{"compound": "a-InGaZnO₄ obtained at a quenching rate of 3 K ps⁻¹", "system": "O atom (bonded to 2 Ga and 2 Zn; to 2 Ga and 1 Zn without the defect; 3.68 Å from the defect) at interstitial H (charge -1; as a hydroxyl; nearest metals Ga at 2.4 Å, Zn at 2.5 Å, Zn at 2.6 Å, In at 2.7 Å and In at 2.8 Å)", "method": "HSE06 on r2SCAN geometries", "remark": "such values missed their lab check; a learned potential made the glass; metals trap two of the electrons, and in HSE06 such forms are almost never as stable as charge +1; includes a lasting rearrangement of the glass", "oxygen-17 quadrupolar coupling C_Q [MHz]": 3.08}
{"compound": "α-cristobalite SiO₂(101) surface with 4.9 single silanol groups per nm²", "system": "C atom (in a molecule with no bond to the surface; bonded to 3 H and O) of intact adsorbed Hf(MeCp)2Me(OMe), adsorption density 0.61 nm⁻²", "method": "PBEsol ΔSCF on r2SCAN+rVV10 geometries", "remark": "its lab check passed, but had no case like this", "C 1s BE (vs. E_vac of the adsorbate-free surface, one-point calibration to experiment) [eV]": 291.51}